Computed values

Formula; Space group; Theory; Spectral extent of optical hyperbolicity [eV]; Mean interband ε″ (800–2500 nm)
Ca2RhZn intermetallic; P21/m, #11; r²SCAN; 0.00; 28
MgInSn intermetallic; I4mm, #107; r²SCAN; 0.00; 70
Mg8Cu intermetallic; I4/mmm, #139; r²SCAN; 0.00; 62
BaMg2Al intermetallic; Cmcm, #63; r²SCAN; 0.00; 27
Ca2Cu3Ga6 intermetallic; P-62m, #189; r²SCAN; 0.00; 54
Ca4MgIn; C2/m; r²SCAN; 0.00; 34
CaZr4Ir5 intermetallic; P4/mmm, #123; r²SCAN; 0.00; 38
BaPd2Ge3; Cmcm; r²SCAN; 0.00; 42